1. tetragonal SrHfPd2 (space group P4/mmm), (110) facet, film thickness 9.6 Å: hybrid DFT (HSE06) (remark: doubtful: it includes the strain energy of another functional's geometry) surface formation energy 0.81 J m⁻²